Calculated properties

Q: What does DFT-r2SCAN give for YbIrGe3 (ytterbium iridium germanide) in I4mm?
A: The mean Bader basin volume V_Bader of Yb is 16.7 Å^3, the mean Bader basin volume V_Bader of Ir is 23.8 Å^3 and the mean Bader basin volume V_Bader of Ge is 18.3 Å^3.

Task: estimate the DFT-r2SCAN result for W4Ni2C in Fd-3m.
Answer: mean Bader basin volume V_Bader of W 14.2 Å^3, mean Bader basin volume V_Bader of Ni 11.3 Å^3 and mean Bader basin volume V_Bader of C 9.4 Å^3

Q: What does DFT-r2SCAN give for intermetallic Hf3Fe2In3 in P-62m?
A: The mean Bader basin volume V_Bader of Hf is 15.6 Å^3, the mean Bader basin volume V_Bader of Fe is 17.8 Å^3 and the mean Bader basin volume V_Bader of In is 23.1 Å^3.

Task: estimate the r2SCAN+rVV10 result for KZnScTe3 (potassium zinc scandium telluride) in Cmcm.
Answer: mean Bader basin volume V_Bader of K 22.1 Å^3, mean Bader basin volume V_Bader of Zn 15.7 Å^3, mean Bader basin volume V_Bader of Sc 11.9 Å^3 and mean Bader basin volume V_Bader of Te 44.2 Å^3

Task: estimate the r2SCAN+U result for Ni2Rh3O8 (nickel rhodium oxide) in C2/m.
Answer: mean Bader basin volume V_Bader of Ni 9.7 Å^3, mean Bader basin volume V_Bader of Rh 10.9 Å^3 and mean Bader basin volume V_Bader of O 11.2 Å^3

Q: What does r2SCAN+rVV10 give for C4H4FN3O in P2_1/c?
A: The mean Bader basin volume V_Bader of C is 6.6 Å^3, the mean Bader basin volume V_Bader of H is 3.3 Å^3, the mean Bader basin volume V_Bader of O is 17.9 Å^3, the mean Bader basin volume V_Bader of N is 14.7 Å^3 and the mean Bader basin volume V_Bader of F is 14.0 Å^3.

Q: What does DFT-r2SCAN give for terbium oxytelluride in I4/mmm?
A: The mean Bader basin volume V_Bader of Tb is 15.4 Å^3, the mean Bader basin volume V_Bader of O is 12.8 Å^3 and the mean Bader basin volume V_Bader of Te is 40.4 Å^3.

Q: What does DFT-r2SCAN give for BaRhV2O8 (barium rhodium vanadium oxide) in P-3?
A: The mean Bader basin volume V_Bader of Ba is 24.0 Å^3, the mean Bader basin volume V_Bader of Rh is 10.5 Å^3, the mean Bader basin volume V_Bader of V is 7.8 Å^3 and the mean Bader basin volume V_Bader of O is 15.4 Å^3.

Task: estimate the DFT-r2SCAN result for ScPt2Zn in Pmmn.
Answer: mean Bader basin volume V_Bader of Sc 9.4 Å^3, mean Bader basin volume V_Bader of Pt 20.9 Å^3 and mean Bader basin volume V_Bader of Zn 11.9 Å^3

Q: What does r2SCAN+rVV10 give for K3LuAs2 (potassium lutetium arsenide) in Ibam?
A: The mean Bader basin volume V_Bader of K is 26.0 Å^3, the mean Bader basin volume V_Bader of Lu is 17.8 Å^3 and the mean Bader basin volume V_Bader of As is 55.6 Å^3.

Q: What does r2SCAN+U give for FeInCrF6 in C2?
A: The mean Bader basin volume V_Bader of Fe is 10.2 Å^3, the mean Bader basin volume V_Bader of In is 30.8 Å^3, the mean Bader basin volume V_Bader of Cr is 7.6 Å^3 and the mean Bader basin volume V_Bader of F is 15.6 Å^3.

Task: estimate the DFT-r2SCAN result for RhAuGe2 (rhodium gold germanide) in R-3m.
Answer: mean Bader basin volume V_Bader of Rh 16.3 Å^3, mean Bader basin volume V_Bader of Au 21.4 Å^3 and mean Bader basin volume V_Bader of Ge 15.7 Å^3

Task: estimate the DFT-r2SCAN result for La3CoPt in P21/c.
Answer: mean Bader basin volume V_Bader of La 25.7 Å^3, mean Bader basin volume V_Bader of Co 20.3 Å^3 and mean Bader basin volume V_Bader of Pt 34.1 Å^3

Q: What does DFT-r2SCAN give for Li2Mg2RuPdSn2 in P-4m2?
A: The mean Bader basin volume V_Bader of Li is 3.4 Å^3, the mean Bader basin volume V_Bader of Mg is 6.3 Å^3, the mean Bader basin volume V_Bader of Ru is 29.1 Å^3, the mean Bader basin volume V_Bader of Pd is 28.2 Å^3 and the mean Bader basin volume V_Bader of Sn is 27.8 Å^3.

Task: estimate the DFT-r2SCAN result for intermetallic YSc2Pt in Cmcm.
Answer: mean Bader basin volume V_Bader of Y 21.0 Å^3, mean Bader basin volume V_Bader of Sc 16.9 Å^3 and mean Bader basin volume V_Bader of Pt 40.8 Å^3

Q: What does r2SCAN+rVV10 give for vanadium pentafluoride in P2_1?
A: The mean Bader basin volume V_Bader of V is 5.9 Å^3 and the mean Bader basin volume V_Bader of F is 14.0 Å^3.

Q: What does r2SCAN+rVV10 give for La6SnBi2Te3 (lanthanum tin bismuth telluride) in C2/m?
A: The mean Bader basin volume V_Bader of La is 25.1 Å^3, the mean Bader basin volume V_Bader of Sn is 45.1 Å^3, the mean Bader basin volume V_Bader of Bi is 46.0 Å^3 and the mean Bader basin volume V_Bader of Te is 44.4 Å^3.

Q: What does r2SCAN+U give for Bi2MgMnO6 in R3?
A: The mean Bader basin volume V_Bader of Bi is 17.3 Å^3, the mean Bader basin volume V_Bader of Mg is 4.5 Å^3, the mean Bader basin volume V_Bader of Mn is 6.6 Å^3 and the mean Bader basin volume V_Bader of O is 12.3 Å^3.

Q: What does DFT-r2SCAN give for intermetallic Zr2V3Ru in P6_3/mmc?
A: The mean Bader basin volume V_Bader of Zr is 15.3 Å^3, the mean Bader basin volume V_Bader of V is 14.9 Å^3 and the mean Bader basin volume V_Bader of Ru is 23.7 Å^3.

Q: What does r2SCAN+U give for PbIn2NpBr8 (lead indium neptunium bromide) in P2/m?
A: The mean Bader basin volume V_Bader of Pb is 26.6 Å^3, the mean Bader basin volume V_Bader of In is 32.3 Å^3, the mean Bader basin volume V_Bader of Np is 19.9 Å^3 and the mean Bader basin volume V_Bader of Br is 42.2 Å^3.

Q: What does DFT-r2SCAN give for Sc6Mg5Ga in Cmmm?
A: The mean Bader basin volume V_Bader of Sc is 16.9 Å^3, the mean Bader basin volume V_Bader of Mg is 23.4 Å^3 and the mean Bader basin volume V_Bader of Ga is 39.1 Å^3.

Q: What does r2SCAN+rVV10 give for MgCl2·2H2O in C2/m?
A: The mean Bader basin volume V_Bader of Mg is 5.1 Å^3, the mean Bader basin volume V_Bader of O is 17.8 Å^3, the mean Bader basin volume V_Bader of H is 2.0 Å^3 and the mean Bader basin volume V_Bader of Cl is 30.3 Å^3.

Q: What does DFT-r2SCAN give for Ti3NiRh2GaAl2 in Amm2?
A: The mean Bader basin volume V_Bader of Ti is 10.1 Å^3, the mean Bader basin volume V_Bader of Ni is 20.7 Å^3, the mean Bader basin volume V_Bader of Rh is 23.8 Å^3, the mean Bader basin volume V_Bader of Ga is 15.3 Å^3 and the mean Bader basin volume V_Bader of Al is 8.6 Å^3.

Task: estimate the DFT-r2SCAN result for intermetallic Y6NiIn2 in P-62m.
Answer: mean Bader basin volume V_Bader of Y 21.3 Å^3, mean Bader basin volume V_Bader of Ni 35.2 Å^3 and mean Bader basin volume V_Bader of In 43.5 Å^3